formula, case, method, remark, "σ_ion (total, electron impact, 15 eV) [Å²]", "σ_ion (total, electron impact, 20 eV) [Å²]", "σ_ion (total, electron impact, 30 eV) [Å²]", "σ_ion (total, electron impact, 50 eV) [Å²]", "σ_ion (total, electron impact, 70 eV) [Å²]", "σ_ion (total, electron impact, 100 eV) [Å²]"
gaseous O3, name: ozone, binary-encounter-Bethe (BEB) theory on G0W0 levels//ωB97X-D3(BJ), not checked against measurements; spin-contaminated, 0.190, 0.777, 2.09, 3.57, 4.18, 4.43
gaseous CHF2OCH3, name: difluoromethyl methyl ether, binary-encounter-Bethe (BEB) theory on G0W0 levels//ωB97X-D3(BJ), not checked against measurements, 0.267, 1.55, 4.29, 7.20, 8.30, 8.68